Calculations on Mg5 Sr2 Zn4 (No. 12) with DFT-r2SCAN yield an electrons per atom (filled shells, Zn 3d) of 10 and a band centre from the Fermi level (filled shells, Zn 3d) of -7.43 eV.
Calculations on Ga2 Ni1 Pd1 (No. 4) with DFT-r2SCAN yield a bulk modulus of 155 GPa.
Calculations on Al1 Fe4 Y1 (No. 216) with DFT-r2SCAN yield a net moment of 1.56 μB per atom.
With DFT-HSE06, we obtain for mullite-type YbMn$_2$O$_5$ a sizes of the largest moments within atomic spheres (Mn) of 3.26 μB and a sizes of the largest moments within atomic spheres (Yb) of 0.99 μB.
With DFT-r2SCAN, we obtain for magnesium imide (No. 175) a hole mass (in the ab plane) of 30 m_e and a hole mass (along c) of 0.91 m_e.
Calculations on B2 Ni13 Tb3 (No. 191) with DFT-r2SCAN yield a permittivity at 633 nm (ε1) of -5.6 and a permittivity at 633 nm (ε2) of 25.
Calculations on C2 Nb1 P2 Ti3 (No. 156) with DFT-r2SCAN yield a unscreened plasma energy of free electrons of 3.13 eV, a least unscreened plasma energy over polarisations of 2.64 eV, a lowest plasmon of 21.22 eV, a sunlight absorbed by an opaque piece of 47 %, a daylight through a 10 nm film of 24 % and a width of hyperbolic range of 0.00 eV.
Calculations on Ga1 Ir1 S3 (No. 11) with r²SCAN+rVV10 yield a shear modulus of 24.9 GPa, a Young's modulus of 63.2 GPa, a Poisson ratio of 0.27, a density of 5.94 g/cm³, a hydrostatic bulk modulus of 34.2 GPa and a universal anisotropy index of 4.1.
Calculations on YO(NO3) (Pcca) with r²SCAN+rVV10 yield a hole mass (along c) of 1.6 m_e and a hole mass (along a) of 1.8 m_e.
With DFT-r2SCAN, we obtain for Ba2 In1 Zn1 (No. 225) a volume of 36.7 Å³ per atom.
Calculations on CrNi6In (P4/mmm) with DFT-r2SCAN yield an interband ε2 (0.5 eV) of 64, an interband ε2 (0.75 eV) of 73, an interband ε2 (1 eV) of 66, an interband ε2 (1.25 eV) of 54, an interband ε2 (1.5 eV) of 45 and an interband ε2 (2 eV) of 28.
With r²SCAN+rVV10 shifted to the HSE06 gap, we obtain for As1 Cl6 Fr1 (No. 15) a calculated onset above band gap of 0.24 eV, an onset of direct absorption at 10 per μm of 3.02 eV, a direct absorption at 589 nm of 0.00 per μm and an efficiency of an ideal solar cell 0.5 μm thick by direct absorption of 7.3 %.
Calculations on Cu2 In2 Pd3 (No. 12) with DFT-r2SCAN yield an interband ε2 (0.5 eV) of 37, an interband ε2 (0.75 eV) of 14, an interband ε2 (1 eV) of 13, an interband ε2 (1.25 eV) of 14, an interband ε2 (1.5 eV) of 8.7 and an interband ε2 (2 eV) of 8.5.
With DFT-r2SCAN, we obtain for Au3 Ca1 Si2 (No. 12) an interband ε2 (0.5 eV) of 81, an interband ε2 (0.75 eV) of 50, an interband ε2 (1 eV) of 30, an interband ε2 (1.25 eV) of 25, an interband ε2 (1.5 eV) of 20 and an interband ε2 (2 eV) of 14.
With DFT-r2SCAN, we obtain for eitelite Na$_2$Mg(CO$_3$)$_2$ an electrons per atom (filled shells, C 2p) of 1.4, a band centre from the valence band top (filled shells, C 2p) of -5.86 eV, an electrons per atom (filled shells, O 2p) of 4.9 and a band centre from the valence band top (filled shells, O 2p) of -2.96 eV.
Calculations on cesium pertechnetate (No. 62) with DFT-HSE06 yield a calculated band gap of 5.09 eV.